Calculated properties

crystal & system & functional & remark & BE(Cl 2p3/2) relative to E_vac of the surface prior to adsorption (single-line experimental calibration) [eV] \\
\hline
clean amorphous InGaZnO4 surface & Cl atom (in CH3AlCl; bonded to Al) of reacted AlMe2Cl (split into CH3AlCl (on O) and CH3 (on O)), surface coverage 0.86 nm⁻² & PBEsol ΔSCF on r2SCAN+rVV10 geometries & its lab check passed, but had no case like this; one small patch, and a learned potential made the glass; other products may be lower & 204.57 \\